Calculated properties

We ran RPBE//rev-vdW-DF2 on decomposition of surface-bound CN into carbon and N adatoms on Mo(321) and found that its activation energy (E_a) relative to the adsorbed reactant state is 1.14 eV. When RuO4* dissociation to RuO3* + O* on O/Ru(0001) with an initial coverage of 9.8 O atoms/nm² (supercell area of 1.02 nm²) is calculated with rev-vdW-DF2 (remark: this method missed its lab check on clean surfaces' barriers; the saddle has no imaginary mode on a rigid slab; the layer rearranges into a higher form than its reference, and a lower one may exist), the activation energy (E_a) relative to the adsorbed reactant state is 0.13 eV, the reverse barrier height, E_b,rev, from products at infinite separation on the surface is 1.15 eV and the apparent activation barrier, referenced to the gas-phase reactant is -2.17 eV.